[CCSD(T)//ωB97X-D3(BJ)] dissociative electron capture by gaseous IrO2(OH) to give IrO(OH) + O⁻ (remark: not checked against measurements; some of this molecule's thresholds have a large triples correction): thermodynamic threshold energy at 0 K = 3.13 eV
[r2SCAN-D4//ωB97X-D3(BJ)] reaction TiH3(g) + e⁻ → TiH2⁻(g) + H(g) (remark: not checked against measurements; a ground state's spin is unsure): thermodynamic threshold energy at 0 K = 1.85 eV
[PBE0-D3(BJ)//ωB97X-D3(BJ)] gas-phase O⁺ formation via e⁻ + ZrO → Zr + O⁺ + 2e⁻ (remark: not checked against measurements; a ground state's spin is unsure; an atom's spin-orbit lowering may be too small): thermodynamic threshold energy at 0 K = 21.58 eV
[ωB97M-V//ωB97X-D3(BJ)] ionizing electron–TiF2(NH2) collision producing TiF2 + NH2⁺ + 2e in the gas phase (remark: not checked against measurements): thermodynamic threshold energy at 0 K = 15.18 eV
[B2GP-PLYP-D3(BJ)//ωB97X-D3(BJ)] the gas-phase ion-pair formation e⁻ + SnH2(NMe2) → SnH2⁺ (as loosely held pieces) + NMe2⁻ + e⁻ (remark: not checked against measurements): thermodynamic threshold energy at 0 K = 8.79 eV
[ωB97M-V//ωB97X-D3(BJ)] the gas-phase dissociative electron attachment e⁻ + HfCl4(NCMe) → HfCl4⁻ + MeCN, NCMe: acetonitrile (remark: not checked against measurements): thermodynamic threshold energy at 0 K = -0.44 eV
[r2SCAN-D4//ωB97X-D3(BJ)] formation of the SH⁺ fragment ion via e⁻ + As(SH) → As + SH⁺ + 2e⁻ in the gas phase (remark: not checked against measurements): thermodynamic threshold energy at 0 K = 12.98 eV
[PBE0-D3(BJ)//ωB97X-D3(BJ)] gas-phase dissociative electron attachment e⁻ + TiCpMe3 → TiMe3 + Cp⁻ (remark: not checked against measurements): thermodynamic threshold energy at 0 K = 1.92 eV
[B2GP-PLYP-D3(BJ)//ωB97X-D3(BJ)] gas-phase ion-pair formation e⁻ + TaCl4(dmp) → TaCl3(dmp)⁺ + Cl⁻ + e⁻, dmp: 3-dimethylaminopropyl (remark: not checked against measurements): thermodynamic threshold energy at 0 K = 6.34 eV
[B2GP-PLYP-D3(BJ)//ωB97X-D3(BJ)] dissociative electron attachment to gas-phase SnH3(vinyl) yielding C2H3⁻ and neutral SnH3 (remark: not checked against measurements): thermodynamic threshold energy at 0 K = 2.65 eV
[r2SCAN-D4//ωB97X-D3(BJ)] process Ti(GeH3)Cl3(g) + e⁻ → Ti(GeH3)Cl2⁺(g, rearranged) + Cl(g) + 2e⁻ (remark: not checked against measurements; a ground state's spin is unsure): thermodynamic threshold energy at 0 K = 12.10 eV
[ωB97M-V//ωB97X-D3(BJ)] electron-impact ion-pair formation of Pd⁺ and I⁻ from gas-phase PdI (remark: not checked against measurements): thermodynamic threshold energy at 0 K = 7.24 eV
[B2GP-PLYP-D3(BJ)//ωB97X-D3(BJ)] gas-phase dissociative ionization e⁻ + ZnEt2(NCMe) → ZnEt2 + MeCN⁺ + 2 e⁻, NCMe: acetonitrile (remark: not checked against measurements): thermodynamic threshold energy at 0 K = 12.29 eV
[r2SCAN-D4//ωB97X-D3(BJ)] gas-phase dissociative electron attachment e⁻ + PdCp(OH) → Pd(OH) + Cp⁻ (remark: not checked against measurements; a ground state's spin is unsure): thermodynamic threshold energy at 0 K = 0.89 eV
[B2GP-PLYP-D3(BJ)//ωB97X-D3(BJ)] gas-phase ion-pair formation e⁻ + SiH2(NMe2)2 → SiH2(NMe2)⁺ + NMe2⁻ + e⁻ (remark: not checked against measurements): thermodynamic threshold energy at 0 K = 9.66 eV
[B2GP-PLYP-D3(BJ)//ωB97X-D3(BJ)] gas-phase dissociative ionization e⁻ + TeH(OSiMe3) → Te(OSiMe3) + H⁺ + 2 e⁻ (remark: not checked against measurements): thermodynamic threshold energy at 0 K = 16.07 eV
[r2SCAN-D4//ωB97X-D3(BJ)] gas-phase ion-pair formation e⁻ + Si(NMe2)(OMe) → Si(OMe)⁺ + NMe2⁻ + e⁻ (remark: not checked against measurements): thermodynamic threshold energy at 0 K = 9.70 eV
[PBE0-D3(BJ)//ωB97X-D3(BJ)] dissociative electron capture by gaseous C2F5Cl to give CF2ClCF2 + F⁻, parent molecule: chloropentafluoroethane (remark: not checked against measurements): thermodynamic threshold energy at 0 K = 1.90 eV
[B2GP-PLYP-D3(BJ)//ωB97X-D3(BJ)] the gas-phase dissociative ionization e⁻ + Mo(CO)3(PF3) → Mo(CO)3⁺ + PF3 + 2 e⁻ (remark: not checked against measurements): thermodynamic threshold energy at 0 K = 9.81 eV
[B2GP-PLYP-D3(BJ)//ωB97X-D3(BJ)] capture of a free electron by vapor-phase SiF(SH) with dissociation to SiF⁻ + SH (remark: not checked against measurements): thermodynamic threshold energy at 0 K = 2.91 eV
[r2SCAN-D4//ωB97X-D3(BJ)] the gas-phase dissociative ionization e⁻ + TeO(OH) → Te(OH)⁺ + O + 2 e⁻ (remark: not checked against measurements): thermodynamic threshold energy at 0 K = 12.58 eV
[r2SCAN-D4//ωB97X-D3(BJ)] electron-induced heterolytic cleavage TaO(OH)3 → Ta(OH)3⁺ + O⁻ in the gas phase (remark: not checked against measurements): thermodynamic threshold energy at 0 K = 12.95 eV
[B2GP-PLYP-D3(BJ)//ωB97X-D3(BJ)] e + IrFCl2 → F + IrCl2+ + 2e (dissociative ionization, gas phase) (remark: not checked against measurements): thermodynamic threshold energy at 0 K = 13.07 eV
[ωB97M-V//ωB97X-D3(BJ)] gas-phase dissociative ionization e⁻ + MoO2(OMe) → MoO2⁺ + OCH3 + 2 e⁻ (remark: not checked against measurements): thermodynamic threshold energy at 0 K = 13.00 eV
[PBE0-D3(BJ)//ωB97X-D3(BJ)] gas-phase dissociative ionization e⁻ + InMe2I → InMeI⁺ + CH3 + 2 e⁻ (remark: not checked against measurements): thermodynamic threshold energy at 0 K = 9.18 eV
[ωB97M-V//ωB97X-D3(BJ)] gas-phase dissociative ionization e⁻ + GeMe2Cl2 → GeMeCl2⁺ + CH3 + 2 e⁻ (remark: not checked against measurements): thermodynamic threshold energy at 0 K = 11.02 eV
[r2SCAN-D4//ωB97X-D3(BJ)] the gas-phase ion-pair formation e⁻ + WF5(SH) → WF5⁺ + SH⁻ + e⁻ (remark: not checked against measurements): thermodynamic threshold energy at 0 K = 9.16 eV
[r2SCAN-D4//ωB97X-D3(BJ)] the gas-phase ion-pair formation e⁻ + SnH3F → SnH2F⁺ + H⁻ + e⁻ (remark: not checked against measurements): thermodynamic threshold energy at 0 K = 10.54 eV
[PBE0-D3(BJ)//ωB97X-D3(BJ)] gas-phase dissociative ionization e⁻ + InMe2(OH) → InMe2⁺ + OH + 2 e⁻ (remark: not checked against measurements): thermodynamic threshold energy at 0 K = 9.64 eV
[r2SCAN-D4//ωB97X-D3(BJ)] the gas-phase dissociative electron attachment e⁻ + Ta(NtBu)(NEtMe)3 → Ta(NtBu)(NEtMe)2⁻ + NEtMe (remark: not checked against measurements): thermodynamic threshold energy at 0 K = 3.31 eV
[PBE0-D3(BJ)//ωB97X-D3(BJ)] gas-phase ion-pair formation e⁻ + AlMe3 → AlMe2⁺ + CH3⁻ + e⁻ (remark: not checked against measurements): thermodynamic threshold energy at 0 K = 9.65 eV
[ωB97M-V//ωB97X-D3(BJ)] gas-phase ion-pair formation e⁻ + MoCpH(CO)2 → MoCpH(CO)⁻ + CO⁺ + e⁻ (remark: not checked against measurements; a ground state's spin is unsure): thermodynamic threshold energy at 0 K = 14.85 eV